Computed values

compound & symmetry & system & theory & result \\
\hline
ordered Zr0.75Ti0.25As & P3m1, No. 156 & (11-20) facet, 7.5 Å film & r2SCAN & electron work function 4.12 eV \\
Mg2AgAlS4 & I-42m, No. 121 & (1 0 0) facet, 11.3 Å film & PBEsol & surface energy σ 0.89 J m⁻² \\
Ag3SbF12 & P-1, No. 2 & O_F defect (site 2 of 6), 1 in 24 & r2SCAN+rVV10 & M_tot per cell 1 μB; largest local spin magnetic moment μ_spin 0.996 μB \\
Ca2MoO5 & C2, No. 5 & (1 0 0) facet, 4.3 Å film & HSEsol & EA 1.79 eV \\